| compound | symmetry | case | functional | magnetic moment [μB per atom] |
|---|---|---|---|---|
| magnesium vanadium fluoride (MgVF6) | C2/m, No. 12 | 100% unlike-species pairs, C2/m ordering | PBEsol | 0.1 |
| calcium chromium sulfide (CaCr2S4) | P2/m, No. 10 | parallel (FM) spin order | PBEsol | 0.9 |
| C14H22CuN4 | P-1, No. 2 | P = 0.5 GPa | r2SCAN+D3(BJ) | 0.0 |
| Nb-Co-Pt compound Nb3Co3Pt2 | Pmm2, No. 25 | at the lattice parameters of Mo3Co3Pt2 | LDA | 0.3 |
| Mn-Au compound MnAu5 | Pmmn, No. 59 | under biaxial strain of -1.2% in the (100) plane | PBEsol | 0.7 |
| Co-Cu-Ag compound Co6CuAg | Pmm2, No. 25 | - | MS-B86bl | 1.4 |
| ClCrS | Pmmn, No. 59 | under biaxial strain of +0.5% in the (001) plane | LDA | 1.0 |
| Ag2CrFS2 | P-3m1, No. 164 | moments at tetrahedral angles | HSE06 | 0.0 |